{"compound": "MgGeN2", "space_group": "#166", "system": "+2% isotropic strain within the (0001) plane", "method": "DFT (PBEsol)", "frequency of the lowest Γ-point optical mode (negative values denote imaginary frequencies) [cm⁻¹]": 200.1, "average high-frequency dielectric constant": 6.632, "direction-averaged n(0)": 2.575, "double refraction (n_e − n_o)": -0.247}
{"compound": "VFe2Al", "space_group": "#225", "system": "under uniaxial strain of -3% in the [001] direction", "method": "DFT-LDA", "frequency of the lowest Γ-point optical mode (negative values denote imaginary frequencies) [cm⁻¹]": 249.3}
{"compound": "Li2TiTa", "space_group": "#25", "method": "SevenNet-l3i5 (machine-learned potential)", "frequency of the lowest Γ-point optical mode (negative values denote imaginary frequencies) [cm⁻¹]": 60.09}
{"compound": "Ge9Si", "space_group": "I-4m2", "system": "+0.75% shear strain between [100] and [001]", "method": "PBE+D3(BJ)", "frequency of the lowest Γ-point optical mode (negative values denote imaginary frequencies) [cm⁻¹]": 60.85}
{"compound": "GeSi5", "space_group": "P3m1", "system": "at 2 GPa", "method": "Tersoff (force field)", "frequency of the lowest Γ-point optical mode (negative values denote imaginary frequencies) [cm⁻¹]": 116.2}
{"compound": "Hg2SSe", "space_group": "#156", "system": "+1.2% isotropic strain within the (0001) plane", "method": "Stillinger-Weber (force field)", "frequency of the lowest Γ-point optical mode (negative values denote imaginary frequencies) [cm⁻¹]": 49.84}
{"compound": "AlCu", "space_group": "#123", "system": "+2.25% isotropic strain within the (001) plane", "method": "DFT (PBEsol)", "frequency of the lowest Γ-point optical mode (negative values denote imaginary frequencies) [cm⁻¹]": 234.4}
{"compound": "ZrPtGe", "space_group": "#216", "method": "PET-MAD-S 1.6+D3(BJ) (machine-learned potential)", "frequency of the lowest Γ-point optical mode (negative values denote imaginary frequencies) [cm⁻¹]": 184.0}
{"compound": "B2 RuAl", "space_group": "Pm-3m", "system": "-3% uniaxial strain along [001]", "method": "DFT (PBEsol)", "frequency of the lowest Γ-point optical mode (negative values denote imaginary frequencies) [cm⁻¹]": 323.1}
{"compound": "Li2AuSn", "space_group": "#216", "system": "at p = 5 GPa", "method": "DFT (PBE)", "frequency of the lowest Γ-point optical mode (negative values denote imaginary frequencies) [cm⁻¹]": 128.7}
{"compound": "GeNbCSn", "space_group": "Pmm2", "method": "PET-OMat-S (machine-learned potential)", "remark": "doubtful: it relaxed to a cell whose proportions differ from the given one's by over 8%", "frequency of the lowest Γ-point optical mode (negative values denote imaginary frequencies) [cm⁻¹]": 44.46}
{"compound": "LuGaO3", "space_group": "P63/mmc", "system": "-1.2% uniaxial strain along [1-100]", "method": "DFT (PBEsol)", "frequency of the lowest Γ-point optical mode (negative values denote imaginary frequencies) [cm⁻¹]": 72.67}
{"compound": "wurtzite SiGe", "method": "DFT-LDA", "frequency of the lowest Γ-point optical mode (negative values denote imaginary frequencies) [cm⁻¹]": 71.02}
{"compound": "AgCu3O2", "space_group": "#166", "method": "MACE-MPA-0+D3(BJ) (machine-learned potential)", "frequency of the lowest Γ-point optical mode (negative values denote imaginary frequencies) [cm⁻¹]": 46.17}
{"compound": "Mn3Co4Ni", "space_group": "Amm2", "method": "SevenNet-l3i5 (machine-learned potential)", "frequency of the lowest Γ-point optical mode (negative values denote imaginary frequencies) [cm⁻¹]": 126.9}
{"compound": "Ni5In4Sn", "space_group": "#8", "method": "PET-OMat-S (machine-learned potential)", "frequency of the lowest Γ-point optical mode (negative values denote imaginary frequencies) [cm⁻¹]": 50.11}
{"compound": "HgS", "space_group": "#186", "system": "+2.25% isotropic strain within the (0001) plane", "method": "Stillinger-Weber (force field)", "frequency of the lowest Γ-point optical mode (negative values denote imaginary frequencies) [cm⁻¹]": 38.04}
{"compound": "FeSeS", "space_group": "Pmn21", "system": "+2.4% biaxial strain in the (100) plane", "method": "DFT (PBE)", "frequency of the lowest Γ-point optical mode (negative values denote imaginary frequencies) [cm⁻¹]": 156.3}
{"compound": "Pb3Ge3WO12", "space_group": "#146", "method": "PET-OMat-S (machine-learned potential)", "frequency of the lowest Γ-point optical mode (negative values denote imaginary frequencies) [cm⁻¹]": 54.14}
{"compound": "HfNbTi2Si4", "space_group": "Pmmm", "method": "PET-OMAD-S (machine-learned potential)", "frequency of the lowest Γ-point optical mode (negative values denote imaginary frequencies) [cm⁻¹]": -54.26}
{"compound": "TaTiMo2", "space_group": "#10", "method": "EAM (force field)", "frequency of the lowest Γ-point optical mode (negative values denote imaginary frequencies) [cm⁻¹]": 104.1}
{"compound": "Sc3AlGaN5", "space_group": "Imm2", "system": "+0.75% biaxial strain in the (010) plane", "method": "r2SCAN meta-GGA", "frequency of the lowest Γ-point optical mode (negative values denote imaginary frequencies) [cm⁻¹]": 33.97, "average high-frequency dielectric constant": 8.022, "direction-averaged n(0)": 2.832}
{"compound": "B2 MgLa", "space_group": "Pm-3m", "system": "-3% biaxial strain in the (001) plane, other dimensions held", "method": "PET-OMAD-S (machine-learned potential)", "frequency of the lowest Γ-point optical mode (negative values denote imaginary frequencies) [cm⁻¹]": 206.5}
{"compound": "HfWO5", "space_group": "Pm", "method": "PET-OMAD-S (machine-learned potential)", "frequency of the lowest Γ-point optical mode (negative values denote imaginary frequencies) [cm⁻¹]": -76.60}
{"compound": "Zr2Rh", "space_group": "I4/mcm", "system": "-0.75% biaxial strain in the (001) plane", "method": "PET-OMat-S (machine-learned potential)", "frequency of the lowest Γ-point optical mode (negative values denote imaginary frequencies) [cm⁻¹]": 72.07}
{"compound": "Ru11Rh", "space_group": "#38", "method": "PET-OMat-S (machine-learned potential)", "frequency of the lowest Γ-point optical mode (negative values denote imaginary frequencies) [cm⁻¹]": 120.9}
{"compound": "TiFe3B4", "space_group": "#6", "method": "MACE-MPA-0 (machine-learned potential)", "frequency of the lowest Γ-point optical mode (negative values denote imaginary frequencies) [cm⁻¹]": 142.3}
{"compound": "MgCdIn4O8", "space_group": "#216", "method": "SevenNet-l3i5 (machine-learned potential)", "frequency of the lowest Γ-point optical mode (negative values denote imaginary frequencies) [cm⁻¹]": 79.67}
{"compound": "In3Ga", "space_group": "Cmmm", "system": "at 2 GPa", "method": "DFT (PBEsol)", "frequency of the lowest Γ-point optical mode (negative values denote imaginary frequencies) [cm⁻¹]": 35.42}
{"compound": "ZrSiC2", "space_group": "#156", "system": "-1.6% isotropic strain within the (0001) plane", "method": "DFT (PBEsol)", "frequency of the lowest Γ-point optical mode (negative values denote imaginary frequencies) [cm⁻¹]": -49.02}
{"compound": "MgV2O6", "space_group": "C2/m", "method": "DFT (PBE)", "frequency of the lowest Γ-point optical mode (negative values denote imaginary frequencies) [cm⁻¹]": 77.72, "average high-frequency dielectric constant": 4.045, "direction-averaged n(0)": 2.011}
{"compound": "Ca3LaTaAl3O12", "space_group": "#38", "method": "MACE-MPA-0 (machine-learned potential)", "frequency of the lowest Γ-point optical mode (negative values denote imaginary frequencies) [cm⁻¹]": -129.5}